C16H12O [P-1] was studied in r2SCAN+rVV10 shifted to the HSE06 gap, where its refractive index at long wavelengths equals 1.84, its electronic permittivity equals 3.39, its refractive index at 589 nm equals 1.90, its birefringence at long wavelengths equals 0.408, its birefringence at 589 nm equals 0.478 and its Abbe number equals 18.